Computed values

According to HSE06, a Ga atom (bonded to 3 N at 1.94 Å; 2.0 Å from the defect's centre; 4.2 Å into the Al0.25Ga0.75N from the interface at the Ga face (0001) of GaN) at an N vacancy (charge +1; 3.5 Å into the Al0.25Ga0.75N from the interface at the Ga face (0001) of GaN) in a stack of pseudomorphic Al0.25Ga0.75N on GaN(0001) (remark: one small model of the interface; the alloy is an ordered stand-in) has a ground-state Ga partial charge from intrinsic atomic orbitals of 0.67 e.